optPBE-vdW run on hexagonal Mg3RhIn3 (P63/mmc, #194), substitutional Zn on the In site, 1 in 12 finished: DOS near E_F (about ±0.4 eV) = 0.395 states/eV per atom